NiRh3Ir12 [P4/mmm] was studied in r2SCAN, where its cell volume per atom equals 14 Å³ per atom. LiEu2(CN2)Br3 [Fd-3m] was studied in r2SCAN, where its lithium electric field gradient (V$_{zz}$) equals 0.00 ×10²¹ V/m², its europium electric field gradient (V$_{zz}$) equals -12.2 ×10²¹ V/m², its electric field gradient asymmetry η at the europium nucleus equals 0.00, its abs(C$_Q$) for Eu equals 266 MHz, its highest nuclear quadrupole resonance frequency of europium equals 79.8 MHz and its carbon electric field gradient (V$_{zz}$) equals -4.16 ×10²¹ V/m². Within r2SCAN, Nb3V2W3 [Immm] is found to have a bulk modulus B of 225 GPa. Within r²SCAN+rVV10, I$_3$InTl$_2$ [Immm] is found to have an average Tl Bader charge of 0.58 e, an average In Bader charge of 0.63 e and an average I Bader charge of -0.60 e. Within r²SCAN+rVV10, Br$_3$OPu$_2$ [C2/m] is found to have a conduction-band effective mass of 31.00 mₑ. Within r2SCAN, AlCaGaIr [Cmc2$_1$] is found to have a reflectivity (450 nm) of 43 %, a reflectivity (550 nm) of 52 %, a reflectivity (633 nm) of 62 % and a reflectivity (650 nm) of 61 %. Within r²SCAN+rVV10, Cl$_5$In$_4$Tl [I4/m] is found to have an electron occupation of the 6s subshell per thallium atom of 1.9, a Tl 6s-band center vs. VBM (occupied states) of -4.65 eV, an electron occupation of the 6p subshell per thallium atom of 0.8, an electron occupation of the 5s subshell per indium atom of 1.9, an In 5s-band center vs. VBM (occupied states) of -2.83 eV and an electron occupation of the 5p subshell per indium atom of 0.8. Within r²SCAN+rVV10, BiBr2F [Immm] is found to have an electron occupation of the 2p subshell per fluorine atom of 5.6 and a F 2p-band center vs. VBM (occupied states) of -3.77 eV. Within r²SCAN shifted to the HSE06 gap, Gd2MgGeO6 [R-3] is found to have a n(0) of 1.94, an electronic dielectric constant of 3.75, a RI at 589 nm of 1.96, a long-wavelength refractive-index anisotropy of 0.049, a birefringence value (Δn) at λ = 589 nm of 0.050 and an Abbe number V$_d$ of 60. Mg$_3$Sr$_5$ [P4/mmm] was studied in r2SCAN, where its cell volume per atom equals 42 Å³ per atom. Mg$_4$ScSr [F$\bar{4}$3m] was studied in r2SCAN, where its density of states at the Fermi level equals 0.72 per eV per atom. Au$_2$Ba$_8$Pt$_3$ [C2/m] was studied in r2SCAN, where its nearest-neighbour Ba–Pt distance equals 3.10 Å and its nearest-neighbour Ba–Au distance equals 3.36 Å.